DFT results

formula & space group & functional & result \\
\hline
C$_{20}$H$_{15}$I$_2$NO & P$\bar{1}$ & r2SCAN+rVV10 & mean Bader charge (C) 0.07 e; mean Bader charge (H) 0.06 e; mean Bader charge (O) -1.23 e; mean Bader charge (N) -1.27 e; mean Bader charge (I) 0.12 e \\
Li$_4$MnPtO$_6$ & C2 & r2SCAN+U & mean Bader charge (Li) 0.90 e; mean Bader charge (Mn) 1.98 e; mean Bader charge (Pt) 1.53 e; mean Bader charge (O) -1.19 e \\